Computed values

We ran DFT (r2SCAN) on the (0001) surface of Fe8Co3Ni in P-3m1 and found that its surface energy per unit area is 2.48 J m⁻².
We ran r2SCAN+rVV10 on the (100) surface plane of Ag2SiS3 in No. 36 and found that its surface energy per unit area is 0.29 J m⁻².
We ran DFT (r2SCAN) on the (11-20) surface of Li2Ta2TeO9 in R3c and found that its surface energy per unit area is 1.16 J m⁻².
When the (102) surface plane of HfZrCu in No. 107 is calculated with DFT (r2SCAN), the surface energy per unit area is 2.01 J m⁻².
When the (011) surface of Mn2GeO4 in Pbam is calculated with r2SCAN+U, the surface energy per unit area is 1.16 J m⁻².
We ran r2SCAN+rVV10 on the (001) surface of LaSbSe in P4/nmm and found that its surface energy per unit area is 0.65 J m⁻².
We ran DFT (r2SCAN) on the (010) surface plane of Ca2CrRe2O12 in No. 32 (NSP calculation) and found that its surface energy per unit area is 0.32 J m⁻².
We ran DFT-PBEsol on the (001) surface plane of HfZn2Al in No. 123 and found that its surface energy per unit area is 1.86 J m⁻².